{"formula": "Y2RuNiGe4", "sg": "Amm2, No. 38", "xc": "SevenNet-0 (machine-learned potential)", "lowest zone-center optical phonon frequency (negative if imaginary) [cm^-1]": -38.94}
{"formula": "hexagonal GaP", "case": "pressure: 4 GPa", "xc": "SCAN+rVV10", "hole effective mass (harmonic mean over directions) [mₑ]": 0.291, "lab value": "GaP (cubic, F-43m) at ambient pressure: hole mass = 0.6 m_e"}
{"formula": "V3GaC", "sg": "Pm-3m, No. 221", "xc": "PET-OMat-S (machine-learned potential)", "polycrystalline P-wave velocity [km/s]": 6.221, "polycrystalline shear wave velocity [km/s]": 2.586, "ΘD (elastic) [K]": 374.4}
{"formula": "Hf2TaB6", "sg": "P6/mmm, No. 191", "xc": "HSE", "V/N [Å³ per atom]": 9.5}
{"formula": "GdCdAsO", "sg": "P4/nmm, No. 129", "case": "(001) plane strained biaxially by -1.6%", "xc": "HLE17", "largest atomic spin magnetic moment [μB]": 6.576}
{"formula": "Fr4K2ICl5", "sg": "P-3m1, No. 164", "case": "pressure: 4 GPa", "xc": "HSE", "ΔV/V [%]": -17.71}
{"formula": "Na2Ba2UO2S4", "sg": "P-1, No. 2", "case": "+4.5% (001) biaxial strain, out-of-plane dimension fixed", "xc": "HSE", "computed minimum direct energy gap [eV]": 2.646}
{"formula": "Hf3ScP4", "sg": "P3m1, No. 156", "xc": "PET-OMAD-S (machine-learned potential)", "elastic stiffness coefficient c44 [GPa]": 121.3, "Poisson's ratio from the Hill-averaged bulk and shear moduli": 0.272, "polycrystalline P-wave velocity [km/s]": 5.260, "polycrystalline shear wave velocity [km/s]": 2.942, "ΘD (elastic) [K]": 374.1}